DFT-r2SCAN predicts that C14 Cr₂Ti (space group P6₃/mmc, #194) (-1.5% biaxial strain in the (10-10) plane) has a D(E) averaged from about 0.4 eV below to about 0.4 eV above E_F of 0.658 states/eV per atom, an energy difference ΔE with respect to the unstrained lattice of 6.542 meV atom⁻¹ and an avg. in-plane stress (+ = tension) of -5.389 GPa.

OFR2 gives FeNi₃ (space group I4/mmm, #139) a ΔE_f of -0.1 eV per atom.

DFT-PBEsol predicts that Mn₂Ag₂MgO₆ (space group R3̄, #148) has a ΔE_f of -1.5 eV per atom.

DFT-r2SCAN predicts that Ni₂RuAlC (space group P4/mmm, #123) has a computed energy gap of 0.0 eV.

DFT-HSE06 predicts that PdAuPt₄Co₂ (space group P4mm, #99) (remark: doubtful: it includes the strain energy of another functional's geometry) has a ΔE_f of -0.3 eV per atom.

DFT-HSE06 predicts that CrBrI2 (space group Amm2) (remark: not the ground state; doubtful) has a hole conductivity effective mass (directional harmonic mean) of 1.152 m_0.

r2SCAN+D3(BJ) predicts that Nb2CSe2 (space group R-3m) has a D(E) averaged from about 0.2 eV below to about 0.2 eV above E_F of 0.209 states/eV per atom.

LAK predicts that RuCoCu2Al6 (space group P3m1) has a D(E) averaged from about 0.2 eV below to about 0.2 eV above E_F of 0.344 states/eV per atom.

DFT-r2SCAN predicts that Mo₂Zr₂CN₃ (space group Imm2, #44) (+1% uniaxial strain along [010]) has a maximum first-shell bond length around carbon of 2.353 angstrom and a ⟨ε_⊥⟩ of -0.263 %.

DFT-PBEsol gives Ta2Co3Ir (space group R-3m) a ΔE_f of -0.3 eV per atom.

MACE-MPA-0 (machine-learned potential) predicts that Ga₈AuAg₃Ti₄ (space group I4/mmm, #139) (remark: without LO-TO splitting) has a top zone-centre optical mode of 199 cm^-1.

DFT-r2SCAN predicts that CaPtSe3 (space group P63/mmc) has a volume per atom of 25 Å^3/atom.

DFT-r2SCAN predicts that CuAl2-type dimolybdenum boride (+3% biaxial strain in the (100) plane, other dimensions held) has a D(E) averaged from about 0.2 eV below to about 0.2 eV above E_F of 0.657 states/eV per atom, an energy difference ΔE with respect to the unstrained lattice of 44.40 meV atom⁻¹ and an avg. in-plane stress (+ = tension) of 18.27 GPa.

MACE-MPA-0 (machine-learned potential) gives Cu₇Fe (space group Fm3̄m, #225) a ΔE_f of 0.1 eV per atom.

DFT-HSE06 predicts that ilmenite cadmium metastannate (-2.4% uniaxial strain along [1-100]) has a volume per atom of 13 Å^3/atom.

DFT (LDA) gives D03 AlCu₃ (+1.5% biaxial strain in the (110) plane, other dimensions held) a D(E) averaged from about 0.2 eV below to about 0.2 eV above E_F of 0.269 states/eV per atom and a mean Fermi velocity ⟨v_F⟩ of 11.82 10⁵ m/s.